polar orthorhombic (Pca21) ZrO2 with Sc on 6.25% of the cation sites and compensating vacancies on 1.56% of the O sites, (111) film at -1% biaxial strain, one quasi-random Zr30Sc2O63 cell, uniform polarization reversal with the polar and spacer layers swapping roles
functional: DFT-LDA
remark: not checked against measurements
transition-state energy for polarization switching, relative to the initial polar state: 35.4 meV per formula unit
energy of the switched state relative to the initial state, with the dopant sites unchanged: 17.3 meV per formula unit
spontaneous polarization Ps (half the switched charge along c): 54.0 μC/cm2

As dangling bond (backed by two Ga and one In) with O in place of the As near the interface of Al2O3 on In0.5Ga0.5As(110), In0.5Ga0.5As side, 0.6 Å from interface 1, i.e. the upper (110) face of In0.5Ga0.5As meeting Al2O3
functional: r2SCAN meta-GGA
remark: one site in one model; shallow levels aren't counted
thermodynamically stable charge state for all Fermi levels in the In0.5Ga0.5As gap: 0.00 e

Si-doped m-ZrO2 (P21/c), 3.12 cat% Si, fully relaxed Zr31SiO64 supercell, one special quasi-random structure
functional: r2SCAN+rVV10
effective coordination number of Si: 4.9
mean bond distance of Si to its bonded neighbours: 1.782 Å
effective coordination number of Zr: 6.6
mean bond distance of Zr to its bonded neighbours: 2.135 Å
effective coordination number of O: 3.3
mean bond distance of O to its bonded neighbours: 2.116 Å

the gas-phase reaction GeCl(NMe2)3 → Ge(NMe2)3 + Cl
functional: ωB97M-V//PBE0-D3(BJ)
bond dissociation enthalpy (BDE) at 298 K: 414.9 kJ/mol
G(products) − G(reactants) at 298 K and 1 bar: 376 kJ/mol
G(products) − G(reactants) at 500 K and 1 bar: 348 kJ/mol
G(products) − G(reactants) at 700 K and 1 bar: 320 kJ/mol

appearance of F⁺ from gaseous SbFCl2 under electron impact (co-products: SbCl2 + 2 e⁻)
functional: r2SCAN-D4//ωB97X-D3(BJ)
remark: not checked against measurements
thermochemical reaction threshold ΔE(0 K): 22.16 eV

wurtzite AlN with Si on 6.25% of the cation sites and compensating vacancies on 2.08% of the cation sites, (0001) film at +2% biaxial strain, one quasi-random Al44Si3N48 cell
functional: r2SCAN+rVV10
mean Born effective charge of Al, ⊥ c: 2.55 e
average Born effective charge of Al, ∥ c: 2.72 e
mean Born effective charge of Si, ⊥ c: 3.09 e
average Born effective charge of Si, ∥ c: 3.16 e
mean Born effective charge of N, ⊥ c: -2.53 e
average Born effective charge of N, ∥ c: -2.69 e

orthorhombic antipolar ZrO2 (space group No. 61, Pbca) containing lutetium on 3.12% and niobium on 3.12% of its cation sites, fully relaxed Zr30LuNbO64 supercell, one special quasi-random structure
functional: DFT (PBEsol)
remark: not checked against measurements
min(apc, bpc, cpc): 5.021 Å
median of the three pseudocubic lattice parameters: 5.072 Å
longest edge of the pseudocubic cell: 5.248 Å

gaseous MoO2I2, partial pressure 10 Pa in 100 Pa of N2
functional: ωB97M-V//PBE0-D3(BJ)
remark: not checked against measurements
lg of the equilibrium fraction of formula units occurring as monomers at 100 °C: 0.0
lg of the equilibrium fraction of formula units occurring as monomers at 200 °C: 0.0
lg of the equilibrium fraction of formula units occurring as monomers at 300 °C: 0.0
lg of the equilibrium fraction of formula units occurring as monomers at 400 °C: 0.0

OH-terminated amorphous SiO2 (4.1 OH nm⁻²), tetraisopropoxohafnium adsorbed on a full inhibitor layer of acetic acid (bound by AcOH + OH* → C2H3O2* + H2O; 3.4 per nm²), surface cell area 1.45 nm²
functional: HSE06-D3(BJ)//r2SCAN+rVV10
remark: not checked against measurements; one patch of a glass that a learned potential made; the slab has a lower form
E_ads of the molecule (negative = bound): -1.44 eV

hexagonal rhenium diboride
functional: r2SCAN + Boltzmann transport
remark: this method missed its lab check
electrical resistivity due to phonon scattering at 373 K, current along a: 16.9 μΩ·cm
c-axis phonon-limited resistivity at 373 K: 4.13 μΩ·cm
ρph,avg at 373 K (average over directions): 8.33 μΩ·cm

gaseous B(OEt), name: ethoxoboron
functional: binary-encounter-Bethe (BEB) theory on Hartree-Fock orbitals with an ωB97M-V threshold
remark: not checked against measurements
k_ion (Maxwellian electrons, kBT = 2 eV): 2.5e-16 m³/s
k_ion (Maxwellian electrons, kBT = 3 eV): 1.8e-15 m³/s
k_ion (Maxwellian electrons, kBT = 5 eV): 1.1e-14 m³/s
k_ion (Maxwellian electrons, kBT = 10 eV): 5.4e-14 m³/s

the gas-phase dissociative electron attachment e⁻ + In(hmds) → In⁻ + hmds, hmds: bis(trimethylsilyl)amido
functional: r2SCAN-D4//ωB97X-D3(BJ)
remark: not checked against measurements; an atom's spin-orbit lowering may be too small
thermochemical reaction threshold ΔE(0 K): 2.90 eV

amorphous InGaZnO4 of low density (5.24 g/cm³), O atom (neighbours Ga at 1.89 Å (which has 3 O), Ga at 1.97 Å (4 O), In at 2.12 Å (5 O); 2.36 Å from the defect) at an O vacancy (charge +1; the missing O was bonded to 2 In, 1 Ga and 1 Zn; nearest metals Ga at 1.8 Å, Zn at 2.3 Å, In at 2.4 Å, In at 3.1 Å and Ga at 3.7 Å)
functional: HSE06 on r2SCAN geometries
remark: a learned potential made the glass; this form is never the stable one in HSE06
s-orbital spin population in the atom's PAW sphere: 0.012 electrons
p-orbital spin population in the atom's PAW sphere: 0.052 electrons

Mg-doped wurtzite ZnO with Mg on 50% of cation sites, confined to alternate (0001) planes, unstrained Zn24Mg24O48 supercell
functional: DFT (PBEsol)
remark: the same calculation in HSE06 missed its lab check
computed energy gap (counting any defect levels): 1.72 eV

gaseous Al(C5Me5)Me⁻, rearranged, anion of: methyl(pentamethylcyclopentadienyl)aluminium
functional: ωB97M-V//ωB97X-D3(BJ)
ground-state multiplicity: 1

amorphous Si3N4 with surface densities of 4.3 NH2 and 4.3 NH per nm², reaction N-H* + SnCl4 → N-SnCl3* + HCl, 1.16 nm² periodic slab, gas held at 10 Pa
functional: transition-state theory on ωB97M-V//r2SCAN+rVV10
remark: not checked against measurements; its edge-sharing tetrahedra may be unusually reactive; one patch of a glass that a learned potential made; the slab has a lower form
Arrhenius activation energy for product desorption into the gas phase at 250 °C: 0.29 eV
log10 k in s⁻¹ for the product desorption step at 250 °C: 12.1